Calculated properties

| Formula | Space group | Theory | Result |
|---|---|---|---|
| Br8 Ge1 Pb1 Sn2 | #10 | r2SCAN+rVV10 | 6s orbital population per Pb atom (occupied states) 2.0; occupied Pb 6s band center relative to the valence band maximum -7.52 eV; 6p orbital population per Pb atom (occupied states) 1.4; 5s orbital population per Sn atom (occupied states) 1.9; occupied Sn 5s band center relative to the valence band maximum -5.48 eV; 5p orbital population per Sn atom (occupied states) 1.4 |
| Ag3 Pd1 Sn4 Sr2 | #115 | r2SCAN meta-GGA | strontium electric field gradient (V_zz) 1.05 ×10²¹ V/m²; Sr-site field-gradient asymmetry parameter 0.54; modulus of the strontium nuclear quadrupole coupling e²Qq/h 7.76 MHz; Sr NQR frequency ν_NQR (highest line) 1.26 MHz; palladium electric field gradient (V_zz) 1.40 ×10²¹ V/m²; Pd-site field-gradient asymmetry parameter 0.00 |
| oxovanadium(V) phosphate | #85 | r2SCAN+rVV10 | Pugh ratio (K/G) 1.08; longitudinal elastic wave velocity (v_l) 5.98 km/s; shear-wave speed c_s 3.85 km/s; mean sound velocity v_m 4.22 km/s; Debye characteristic temperature 566 K; glass limit of κ_lat 1.5 W/(m·K) |
| Al1 In1 Sc2 | #123 | r2SCAN meta-GGA | scandium electric field gradient (V_zz) 0.59 ×10²¹ V/m²; Sc-site field-gradient asymmetry parameter 0.00; modulus of the scandium nuclear quadrupole coupling e²Qq/h 3.15 MHz; Sc NQR frequency ν_NQR (highest line) 0.675 MHz; indium electric field gradient (V_zz) -12.3 ×10²¹ V/m²; In-site field-gradient asymmetry parameter 0.00 |
| Cr1 Cs2 Ni1 Se4 | #15 | HSE06 hybrid DFT | theoretical E_g^dir 1.46 eV |
| Si1 Te1 Ti1 | #129 | r2SCAN+rVV10 | absorption cross section per unit volume of a small sphere in water from 400 to 700 nm 11 μm²/μm³; absorption cross section per unit volume of a small sphere in water from 700 to 1350 nm 5.3 μm²/μm³ |
| Au3 Cu1 Sc4 | #166 | r2SCAN meta-GGA | N(E_F) with SOC 0.59 per eV per atom |
| potassium tetrafluoropalladate(II) | #12 | HSE06 hybrid DFT | theoretical VBM–CBM gap 4.4 eV |